| Compound | Symmetry | Functional | Inverse screening length [Å⁻¹] |
|---|---|---|---|
| Be8Zn2Li3B3O16 | No. 81 | a fit to the RPA's screening (on r²SCAN's bands) | 1.51 |